DFT results

With r²SCAN+rVV10, we obtain for CoMn3Si4 (R3) a density of states within about 0.4 eV of the Fermi level of 0.483 states/eV per atom, a spin polarisation near the Fermi level of -48.90 % and a largest spin moment on one atom of 2.167 μB.
With PBEsol, we obtain for Al2AsP (P4/mmm) (remark: doubtful) a density of states within about 0.4 eV of the Fermi level of 0.366 states/eV per atom.
With MGGAC, we obtain for the v_Sb^0 defect in NbSbZr (I4/mmm) (30-site supercell) a density of states within about 0.4 eV of the Fermi level of 0.595 states/eV per atom.
With PBEsol, we obtain for the H_i^0 defect in NbPtRhZn (I-4m2) (32-site supercell) a density of states within about 0.4 eV of the Fermi level of 0.493 states/eV per atom.
Calculations on InPt9Sn2 (P4/mmm) with SCAN+rVV10 yield a density of states within about 0.4 eV of the Fermi level of 0.411 states/eV per atom.
With PBEsol, we obtain for La substituting for Ti (6-fold site) in Ti3C2Si (P63/mmc) (16.7% La) a density of states within about 0.4 eV of the Fermi level of 0.270 states/eV per atom.
With TM, we obtain for the v_Y^0 defect in Ge2NbTiY2 (P-4m2) (24-site supercell) a density of states within about 0.4 eV of the Fermi level of 0.827 states/eV per atom.
With PBEsol, we obtain for the v_Ge^0 defect (next to 1 Ge and 3 Si) in CGe4Si9 (Cm) (28-site supercell) (remark: doubtful: a label or description may not fit the structure that was computed) a density of states within about 0.4 eV of the Fermi level of 0.207 states/eV per atom.